{"formula": "N on O's site in amorphous InGaZnO4 of low density (5.24 g/cm³)", "case": "at an O site originally bonded to Ga at 1.91 Å, Zn at 1.95 Å, In at 2.17 Å", "xc": "HSE06", "remark": "a learned potential made the glass; not checked against measurements, and a related check on crystals missed; a single hole may be bound too weakly; one site in one model", "transition level below conduction band (+1/0) [eV]": 1.81, "transition level below conduction band (0/-1) [eV]": 1.12, "transition level above valence band (+1/0) [eV]": 0.85, "transition level above valence band (0/-1) [eV]": 1.54}